Rb2HfBr4I2 (#12), -1.2% axial strain in the [010] direction / PBEsol / atomic volume 36.2 A^3/atom